Crystal & Space group & System & Theory & Remark & Result \\
\hline
clean TiN(100) & - & surface Ti atom (bonded to 5 N, and to N of the adsorbate; 0.1 Å below the adsorbate-free surface's top heavy atom; one of 2 alike) beside intact adsorbed N2H4, adsorbed at an areal density of 0.86/nm² & r2SCAN on r2SCAN+rVV10 geometries & - & atoms-in-molecules (AIM) charge on Ti in the ground state 1.84 e \\
gaseous SnH(PH3) & - & name: hydrido(phosphine)tin & ωB97M-V//ωB97X-D3(BJ) & not checked against measurements; a ground state's spin is unsure & adiabatic electron affinity (AEA) with the anion as a loose complex of fragments 0.74 eV \\
reaction BF$_3$(g) → BF$_2$(g) + F(g) & - & - & r2SCAN-D4//ωB97X-D3(BJ) & not checked against measurements & energy required to break the bond at T = 0 K 7.13 eV \\
surface of dried amorphous SiO$_2$, with exposed Si atoms under strain and 1.4 free OH per square nanometre & - & Br atom (in Br3Hf; bonded to Hf; one of 2 alike) of reacted HfBr4 (split into Br3Hf (on O and Si) and Br (on Si)), adsorbed at an areal density of 0.69/nm² & r2SCAN on r2SCAN+rVV10 geometries & one small patch, and a learned potential made the glass; the surface is metastable, as it has a lower form; other products may be lower & atoms-in-molecules (AIM) charge on Br in the ground state -0.63 e; Q$_{Bader}$ of Br (final state, incl. core-hole charge) 0.08 e; number of electrons gained by the adsorbate on core-hole formation from Bader analysis, which overestimates the charge transfer 0.18; initial-state ΔBE(Br 3d5/2) range across like atoms (max − min) 0.30 eV \\
Y + Lu system (two neutral atoms in free space) & - & lowest electronic state found, head-on collision, vs. center-of-mass energy & scalar-relativistic ωB97M-V & not checked against measurements & minimum approach distance at an energy of 1 eV 2.238 angstrom; minimum approach distance at an energy of 3 eV 2.011 angstrom; minimum approach distance at an energy of 10 eV 1.743 angstrom; minimum approach distance at an energy of 30 eV 1.471 angstrom; minimum approach distance at an energy of 100 eV 1.179 angstrom; minimum approach distance at an energy of 300 eV 0.932 angstrom \\
an isolated pair of neutral V and Au atoms & - & lowest electronic state found, relative to the separate atoms & scalar-relativistic MP2 & not checked against measurements; less sure, as one determinant describes the pair poorly & pair interaction energy at an interatomic distance of 1.5 Å 14.29 eV \\
dimerized Si(100)-(2×1) surface saturated with one Cl atom per dimer atom & - & inhibitor layer of butanethiol (bound by BuSH + Cl* → C4H9S* + HCl), 1.18 nm² supercell & r2SCAN+rVV10 & this method missed its lab check on layers' densities and losses; the full layer is unfavourable at 200 °C and 100 Pa; this layer may not form & ΔE$_{rxn}$ per added molecule, 5.9 → 6.8 nm⁻² 0.16 eV \\
β-Ga2O3 & C2/m & Ti on Ga's site, octahedral Ga site, charge +1, no free-carrier scattering, averaged over directions & PBEsol (partly with r2SCAN force constants) + T-matrix and Boltzmann transport & the same calculation in r2SCAN missed its lab check on dopants that give free carriers; the defect's scattering is probably a little low; the change in the bonds probably reaches beyond the atoms calculated & k$_L$ (300 K, defect conc. 1e17 cm⁻³) 17.0 W/(m K); κ$_L$ at 300 K with 1 × 10¹⁸ defects/cm³ 17.0 W/(m K); lattice heat conductivity for 1 × 10¹⁹ defects per cubic centimeter at 300 K 16.9 W/(m K); lattice thermal conductivity κ$_L$ (300 K, 1e20 defects/cm³) 16.2 W/(m K); κ$_{ph}$ (T = 300 K, n$_{def}$ = 1 × 10²¹ cm⁻³) 12.6 W/(m K) \\
2,2,6,6-tetramethyl-3,5-heptanedione (enol) adsorbed on amorphous Si3N4 with 4.3 NH2 and 4.3 NH per nm² & - & adsorbed without dissociation, 0.43/nm² & RPBE-D3//r2SCAN+rVV10 & not checked against measurements; one small patch, and a learned potential made the glass; the surface is metastable, as it has a lower form; at best metastable, as a reacted form is lower in r2SCAN+rVV10 & adsorption energy (negative if bound) -0.85 eV \\
gas-phase dissociative ionization e⁻ + SiH2(NHMe2) → SiH2⁺ + HNMe2 + 2 e⁻ & - & - & ωB97M-V//ωB97X-D3(BJ) & not checked against measurements & thermodynamic energy threshold E$_{thr}$ at 0 K 10.43 eV \\
AlN & - & As$_\text{N}$ center, charge +3, spin 1/2, about C1 symmetry, nucleus: Al with 4 N at 1.87 to 1.97 Å, 3.13 Å from the atom with the most spin & r2SCAN on HSE06 geometries & - & ²⁷Al quadrupolar coupling constant 8.04 MHz; site spin magnetisation (Voronoi-cell integration) 0.005 electrons \\
amorphous In-Ga-Zn-O (In:Ga:Zn = 4:2:3) & - & O atom (bonded to 1 In and 1 Ga; 2.94 Å from the defect) at an O vacancy (charge 0; the missing O was bonded to 2 In, 1 Ga and 1 Zn; nearest metals In at 1.7 Å, Zn at 1.9 Å, In at 2.5 Å, Ga at 2.6 Å and Zn at 3.5 Å) & DFT (r2SCAN) & such values missed their lab check; a learned potential made the glass; it may ionize in a larger cell & ¹⁷O NMR quadrupolar coupling parameter C_Q 4.92 MHz; electric-field-gradient (EFG) asymmetry η 0.45 \\
Te on Ga's site in free-standing monolayer GaTe & - & - & r2SCAN+rVV10 & such values missed their lab check & (-/2-) level relative to the valence band maximum 2.31 eV; (-/2-) level's depth below the conduction band minimum -0.47 eV; (-1/-2) charge transition level relative to the vacuum level -3.22 eV \\
ZrO$_2$ & P4$_2$/nmc & Li$_\text{Zr}$ center & r2SCAN with HSE06 band edges & - & ZPL of the conduction-band-to-defect transition (initial charge state +2) 4.14 eV; relaxation energy for electron capture in charge state +2 3.93 eV; average vibrational quantum for electron capture by a centre of charge +2 38 meV; lower-bound estimate of the Huang–Rhys parameter S for electron trapping in charge state +2 103.5; configuration-coordinate crossing-point barrier for electron capture by the +2 charge state 0.00 eV \\
a bilayer of WSSe (S-W-Se from the bottom) on MoSe2 in AbA CaC stacking & - & sites lettered from the bottom, anions in capitals, strained to a common lattice & HSE06-D3(BJ) on r2SCAN+rVV10 geometries & not checked against measurements & change in electrostatic potential from the bottom vacuum to the top vacuum 762.0 mV \\
SnO$_2$ (P42/mnm) doped on the O site at an atomic ratio F/(F+O) of 2.08% (1.1×10²¹ cm⁻³) & - & neutral dopants on a regular lattice, r2SCAN cell of the dopant-free crystal, SOC off & DFT (r2SCAN) & not checked against measurements & number of free electrons donated by each dopant atom 1 \\